Simulation summary

With ωB97M-V/SMD//B3LYP-D4 with no outer waters, we obtain for aqueous [MoF2(H2O)4]⁺ (octahedral, quartet) an orbital energy of the HOMO of -8.351 eV, a LUMO energy (may be a diffuse state) of 0.425 eV, an implicit solvation energy of -451.9 kJ mol⁻¹ and a μ (center-of-mass origin) of 17.39 D.
Calculations on a two-atom system of uncharged N and Ca in free space (lowest-energy state found, zero impact parameter, as a function of c.m. collision energy) with scalar-relativistic LDA (remark: not checked against measurements; the basis may hold a barely bound electron too tightly) yield a minimum approach distance at an energy of 300 eV of 0.542 angstrom.
Calculations on YPd₃S₄ (yttrium palladium sulfide) in Pm3̄n, no. 223 (r²SCAN geometry) with r2SCAN+SOC + Boltzmann transport with a constant mean free path (remark: not checked against measurements) yield a transverse orbital magnetoresistance Δρ/ρ at Bλ = 100 T nm (averaged over three axes) of 2.5 %, a transverse orbital magnetoresistance Δρ/ρ at Bλ = 1000 T nm (averaged over three axes) of 70 %, a relative resistivity change from orbital motion in a longitudinal magnetic field, averaged over three axes at Bℓ = 100 T nm of 1.2 % and a relative resistivity change from orbital motion in a longitudinal magnetic field, averaged over three axes at Bℓ = 1000 T nm of 15 %.
With rev-vdW-DF2//r2SCAN+rVV10, we obtain for the reaction BH3(g) → BH2* + H* (dissociative adsorption; BH2 goes to the As atom and H to the Si atom) at the two atoms of one dimer (bare Si and bare As) on clean Si(001)-(2×1) surface (cell cross-section 2.36 nm² parallel to the surface) (remark: r2SCAN+rVV10 missed its lab check on barriers; a barrierless path may exist; a higher saddle may lie on the way; the saddle may be that of another motion) a relative energy of the transition state (zero = separated reactants) of -0.94 eV.